Calculated properties

AuCoIn (P6₃/mmc) by revPBE => D(E) averaged from about 0.2 eV below to about 0.2 eV above EF 0.970 states/eV per atom, spin polarization around the Fermi energy -54.86 %, maximum spin magnetic moment on a single atom 0.903 μ_B
VN (P6₃/mmc), -2% biaxial strain in the (0001) plane by rSCAN => D(E) averaged from about 0.2 eV below to about 0.2 eV above EF 0.375 states/eV per atom, average Fermi velocity 3.013 10⁵ m/s